DFT results

Crystal & Space group & Case & Method & Remark & Result \\
\hline
cubic Y2O3 & - & Y-site Ni, charge -2, spin 1/2, on the Y site with 6 O at a mean 2.28 Å, about C1 symmetry, nucleus: O with 1 Ni at 2.01 Å and 3 Y at 2.21 to 2.31 Å, 2.01 Å from the atom with the most spin & PBEsol on HSE06 geometries & - & a_iso(¹⁷O) -0.79 MHz; anisotropic ¹⁷O hyperfine coupling constant b (A∥ = a + 2b) -4.79 MHz; ¹⁷O nuclear quadrupole coupling e²Qq/h -2.99 MHz; net unpaired spin inside the atomic Voronoi polyhedron 0.025 electrons \\
tetragonal SrTiO3 & I4/mcm & Al on Ti's site next to a vacancy of O, charge +2, spin 1/2, on the O site with 4 Sr and 2 Ti at a mean 2.49 Å, about C1 symmetry, nucleus: O with 1 Al at 1.85 Å, 1 Ti at 1.93 Å and 3 Sr at 2.74 to 2.85 Å, 2.64 Å from the atom with the most spin, mean of 2 alike & hybrid DFT (HSE06) & some of the distortion may be the host's own & a_iso(¹⁷O) -0.96 MHz; anisotropic ¹⁷O hyperfine coupling constant b (A∥ = a + 2b) -2.52 MHz; ¹⁷O nuclear quadrupole coupling e²Qq/h -1.66 MHz; electric field gradient asymmetry parameter 0.55; net unpaired spin inside the atomic Voronoi polyhedron 0.012 electrons; integrated p spin density inside the atomic PAW sphere 0.012 electrons \\
β-Ga2O3 & C2/m & Li on Ga's site next to Ti on Ga's site, charge +2, spin 3/2, on the Ga site with 4 O at a mean 1.84 Å and the Ga site with 6 O at a mean 2.00 Å, about Cs symmetry, nucleus: O with 3 Ga at 1.86 to 1.99 Å, 4.9 Å from the atom with the most spin, mean of 2 alike & hybrid DFT (HSE06) & the ground state is unsure & a_iso(¹⁷O) -12.9 MHz; anisotropic ¹⁷O hyperfine coupling constant b (A∥ = a + 2b) -8.48 MHz; ¹⁷O nuclear quadrupole coupling e²Qq/h 3.13 MHz; electric field gradient asymmetry parameter 0.02; net unpaired spin inside the atomic Voronoi polyhedron 0.144 electrons; s-orbital spin population in the atom's PAW sphere 0.006 electrons \\
monoclinic ZrO2 & P21/c & La on Zr's site next to Ta on Zr's site, charge +1, spin 1/2, about C1 symmetry, nucleus: O with 1 O at 2.09 Å, 1 Ta at 2.12 Å and 3 Zr at 2.22 to 2.71 Å, with the most spin & PBEsol on HSE06 geometries & a lower, rearranged state exists & a_iso(¹⁷O) -45.3 MHz; anisotropic ¹⁷O hyperfine coupling constant b (A∥ = a + 2b) -74.2 MHz; ¹⁷O nuclear quadrupole coupling e²Qq/h -6.27 MHz; net unpaired spin inside the atomic Voronoi polyhedron 0.470 electrons \\
α-Al2O3 & R-3c & Ca on Al's site next to Ga on Al's site, charge 0, spin 1/2, about C1 symmetry, nucleus: O with 2 Al at 1.87 to 1.93 Å, 1 Ga at 1.93 Å and 1 Ca at 2.15 Å, 2.18 Å from the atom with the most spin & PBEsol on HSE06 geometries & - & a_iso(¹⁷O) -40.4 MHz; anisotropic ¹⁷O hyperfine coupling constant b (A∥ = a + 2b) -52.1 MHz; ¹⁷O nuclear quadrupole coupling e²Qq/h -3.78 MHz; net unpaired spin inside the atomic Voronoi polyhedron 0.323 electrons \\
monoclinic HfO2 & P21/c & C on O's site next to W on Hf's site, charge +1, spin 1/2, on the O site with 4 Hf at a mean 2.20 Å, about C1 symmetry, nucleus: O with 3 Hf at 2.15 to 2.29 Å and 1 W at 2.25 Å, 2.56 Å from the atom with the most spin & r²SCAN on HSE06 geometries & this charge is never the stable one; in a test radical the isotropic part was over 25% off the all-electron value & a_iso(¹⁷O) -19.0 MHz; anisotropic ¹⁷O hyperfine coupling constant b (A∥ = a + 2b) -5.72 MHz \\
MgO & - & complex formed by Mg-site Al and Mg-site Ti, charge +1, spin 1, about C2v symmetry, nucleus: O with 6 Mg at 2.10 Å, 4.71 Å from the atom with the most spin, mean of 2 alike & hybrid DFT (HSE06) & - & a_iso(¹⁷O) -0.43 MHz; anisotropic ¹⁷O hyperfine coupling constant b (A∥ = a + 2b) -0.13 MHz; ¹⁷O nuclear quadrupole coupling e²Qq/h 0.14 MHz; electric field gradient asymmetry parameter 0.13; net unpaired spin inside the atomic Voronoi polyhedron 0.001 electrons \\
α-quartz SiO2 & - & Si-site Hg, charge +1, spin 3/2, about C1 symmetry, nucleus: O with 1 Si at 1.69 Å and 1 Hg at 1.98 Å, 2.99 Å from the atom with the most spin & DD-PBE0 on HSE06 geometries & a lower, rearranged state exists; the ground state is unsure & a_iso(¹⁷O) -22.5 MHz; anisotropic ¹⁷O hyperfine coupling constant b (A∥ = a + 2b) -43.7 MHz; ¹⁷O nuclear quadrupole coupling e²Qq/h -13.2 MHz; net unpaired spin inside the atomic Voronoi polyhedron 0.860 electrons \\
anatase (TiO2) & - & Ti-site Co, charge +2, spin 3/2, about C1 symmetry, nucleus: O with 3 Ti at 1.91 to 2.00 Å, 4.21 Å from the atom with the most spin, mean of 2 alike & r²SCAN on HSE06 geometries & a lower, rearranged state exists; in a test radical the isotropic part was over 25% off the all-electron value & a_iso(¹⁷O) -2.74 MHz; anisotropic ¹⁷O hyperfine coupling constant b (A∥ = a + 2b) -2.07 MHz \\
ZnO & - & Zn-site Ir, charge 0, spin 3/2, about C3v symmetry, nucleus: O with 4 Zn at 1.96 to 1.98 Å, 5.02 Å from the atom with the most spin, mean of 6 alike & DD-PBE0 on HSE06 geometries & - & a_iso(¹⁷O) -1.09 MHz; anisotropic ¹⁷O hyperfine coupling constant b (A∥ = a + 2b) -0.18 MHz; net unpaired spin inside the atomic Voronoi polyhedron 0.003 electrons \\
ordered Hf0.5Zr0.5O2 & Pc, no. 7 & complex formed by O-site C and Hf-site Mg, polar orthorhombic phase, Hf and Zr in alternate (001) planes, charge +1, spin 1/2, on the O site with 2 Hf and 1 Zr at a mean 2.11 Å, about C1 symmetry, nucleus: O with 1 Mg at 2.03 Å, 2 Zr at 2.15 to 2.17 Å and 1 Hf at 2.22 Å, 3.22 Å from the atom with the most spin & hybrid DFT (HSE06) & this charge is never the stable one & a_iso(¹⁷O) -8.32 MHz; anisotropic ¹⁷O hyperfine coupling constant b (A∥ = a + 2b) -2.08 MHz; ¹⁷O nuclear quadrupole coupling e²Qq/h 1.36 MHz; electric field gradient asymmetry parameter 0.32; net unpaired spin inside the atomic Voronoi polyhedron 0.019 electrons; s-orbital spin population in the atom's PAW sphere 0.001 electrons \\
cassiterite (SnO2) & - & complex formed by Sn-site Nb and Sn-site Zn, charge +1, spin 1, about C1 symmetry, nucleus: O with 2 Sn at 2.15 to 2.17 Å and 1 Zn at 2.32 Å, with the most spin & hybrid DFT (HSE06) & - & a_iso(¹⁷O) -25.1 MHz; anisotropic ¹⁷O hyperfine coupling constant b (A∥ = a + 2b) -67.2 MHz; ¹⁷O nuclear quadrupole coupling e²Qq/h -14.2 MHz; electric field gradient asymmetry parameter 0.35; net unpaired spin inside the atomic Voronoi polyhedron 0.932 electrons; s-orbital spin population in the atom's PAW sphere 0.013 electrons \\